| formula | case | functional | remark | log10 of the uptake rate on W(110) over that on Si3N4 (250 °C) | log10 of the uptake rate on W(110) over that on Si3N4 (400 °C) | log10 of the uptake rate on W(110) over that on Si3N4 (550 °C) |
|---|---|---|---|---|---|---|
| bare W(110) against amorphous Si<sub>3</sub>N<sub>4</sub> having 4.3 NH<sub>2</sub> and 4.3 NH sites per nm² | initial uptake of SiH2I2 after the inhibitor aniline (100 Pa; a layer with a one-molecule gap in each cell wherever it stays), partial pressure of the precursor: 10 Pa | transition-state theory on optB88-vdW//r2SCAN+rVV10 (no better than guessing on published processes) | r2SCAN+rVV10 missed its lab check on sticking probabilities; first steps on ideal surfaces, not a film's selectivity; one patch of a glass that a learned potential made; the slab has a lower form; this approach missed its lab check on selectivity; uptake on W(110) may be too high | 1.0 | 2.1 | 2.7 |